First-principles data

CsCl-type LiAu in Pm-3m, shear strain of +2.4% between the [001] and [110] directions
functional: DFT (PBE)
density of states within about 0.2 eV of the Fermi energy: 0.237 states/eV per atom
mean Fermi velocity ⟨vF⟩: 11.14 10⁵ m/s
strain energy: 1.052 meV atom⁻¹
τ: 0.947 GPa

trigonal CdHgZnS3 in P3m1
functional: DFT (PBEsol)
theoretical lowest direct bandgap: 0.506 eV

rhombohedral Sb2SSeTe in R3m
functional: DFT-LDA
remark: doubtful
effective mass of electrons: 0.16 m0

trigonal Mg3Zn3TeS2Se3 in P31m
functional: DFT-LDA
effective mass of electrons: 0.13 m0

rhombohedral HfNb2TaC4 in R3m, lattice parameters set to HfNb2VC4 values
functional: optB88-vdW
density of states within about 0.2 eV of the Fermi energy: 0.297 states/eV per atom

tetragonal PbCoF4 in I4/mcm
functional: PBE+U
magnetic moment per atom: 0.50 μB per atom

GaAl2BN4 in P3m1
functional: GW (G0W0@PBE)
theoretical lowest direct bandgap: 4.930 eV

monoclinic HfVZr2S8 in C2/m
functional: MACE-MPA-0 (machine-learned potential)
GH: 21.30 GPa
Young's modulus E in the Hill approximation: 54.29 GPa
Poisson's ratio (Hill): 0.275
aggregate compressional wave velocity VP: 4.072 km s⁻¹
polycrystalline shear wave velocity: 2.270 km s⁻¹
θD from the mean sound velocity: 267.1 K

monoclinic ZnAl6SiN8 in Pm
functional: MACE-MPA-0+D3(BJ) (machine-learned potential)
enthalpy of formation: -1.36 eV atom⁻¹

tetragonal Ba6VSiO10 in I-42m
functional: MACE-MPA-0 (machine-learned potential)
remark: without LO-TO splitting
highest-frequency Γ mode without LO–TO splitting: 847 cm⁻¹

rhombohedral Sc6InN7 in R-3m, pressurized to 6 GPa
functional: PET-MAD-S 1.6 (machine-learned potential)
volume: 11.1 Å^3/atom

orthorhombic TaNb4N5 in Amm2, ε_biax = -1.6% in the (001) plane
functional: r2SCAN meta-GGA
longest N bond length in the first coordination shell: 2.243 Å
strain along the (001) plane normal: 0.964 %